First-principles data

r2SCAN ΔSCF gives gallium-site beryllium in GaP (charge -1, atom: P with 1 Be at 2.21 Å and 3 Ga at 2.35 Å, 2.2 Å from the defect) (remark: such values missed their lab check, which had only other elements; one k-point can split like atoms by about 0.3 eV) an E_B(P 2p) − E_B(P 2p, perfect crystal) of -0.56 eV, an initial-state term of ΔE_B(P 2p) (defective minus perfect crystal) of -0.61 eV and a final-state relaxation contribution to the P 2p BE shift from the perfect-lattice value of 0.05 eV.